Computed values

compound	space group	system	method	result
orthorhombic Ga$_{4}$Na$_{9}$	Cmcm	-	r²SCAN	longest center-to-vertex distance in the Ga coordination polyhedron 2.471 Å
beta-Ga$_{2}$O$_{3}$	-	(100) biaxial strain, ε = +2%	GGA-PBEsol	longest center-to-vertex distance in the Ga coordination polyhedron 2.116 Å; out-of-plane strain normal to (100) -2.450 %
orthorhombic GaInTe$_{2}$	I222	(010) biaxial strain, ε = -1%	GGA-PBE	longest center-to-vertex distance in the Ga coordination polyhedron 3.614 Å; out-of-plane strain normal to (010) 0.836 %
orthorhombic GaN$_{7}$Sc$_{6}$	Immm	(001) biaxial strain, ε = -0.5%	GGA-PBEsol	longest center-to-vertex distance in the Ga coordination polyhedron 2.222 Å; out-of-plane strain normal to (001) 0.247 %